DFT results

Within r2SCAN on r2SCAN+rVV10 geometries, a Cl atom (bonded to Ti) of intact adsorbed TiCl4 on clean anatase TiO2(101) surface (surface coverage 0.86 nm⁻²) is found to have a Bader charge on Cl in the ground state of -0.49 e, an atoms-in-molecules (AIM) charge on Cl with the core vacancy present and its charge counted of 0.11 e and a Bader electron gain ΔN of the adsorbate in response to core ionization (overestimates the transferred charge) of 0.36. Within r2SCAN on r2SCAN+rVV10 geometries, a Cl atom (bonded to Zr; one of 4 alike) of intact adsorbed ZrCl4 on amorphous Si3N4 with 4.3 F and 4.3 NH per nm² (coverage 0.86 per nm²) (remark: one small patch, and a learned potential made the glass; the surface is metastable, as it has a lower form) is found to have a Bader charge on Cl in the ground state of -0.62 e, an atoms-in-molecules (AIM) charge on Cl with the core vacancy present and its charge counted of 0.08 e, a Bader electron gain ΔN of the adsorbate in response to core ionization (overestimates the transferred charge) of 0.09 and an initial-state ΔBE(Cl 2p3/2) range across like atoms (max − min) of 0.50 eV. Within r2SCAN on r2SCAN+rVV10 geometries, a Cl atom (in Cl3Hf; bonded to Hf; one of 3 alike) of reacted HfCl4 (split into Cl3Hf (on F) and Cl (on Al)) on fluorinated α-Al2O3(1-102) with 8.2 terminal F and 8.2 μ-F per square nanometre (surface coverage 0.82 nm⁻²) (remark: the surface is metastable, as it has a lower form; other products may be lower) is found to have a Bader charge on Cl in the ground state of -0.54 e, an atoms-in-molecules (AIM) charge on Cl with the core vacancy present and its charge counted of 0.14 e, a Bader electron gain ΔN of the adsorbate in response to core ionization (overestimates the transferred charge) of 0.09 and an initial-state ΔBE(Cl 2p3/2) range across like atoms (max − min) of 0.33 eV. A Cl atom (bonded to Sn; Cl-Sn 2.34 Å) of intact adsorbed SnCl4 on (101) face of alpha-cristobalite SiO2 with 2.4 O-bound trimethylsilyl groups and 2.4 OH groups per square nanometre (surface coverage 0.61 nm⁻²) was studied in r2SCAN on r2SCAN+rVV10 geometries (remark: one of several forms of this termination), where its Bader charge on Cl in the ground state equals -0.55 e, its atoms-in-molecules (AIM) charge on Cl with the core vacancy present and its charge counted equals 0.11 e and its Bader electron gain ΔN of the adsorbate in response to core ionization (overestimates the transferred charge) equals 0.10.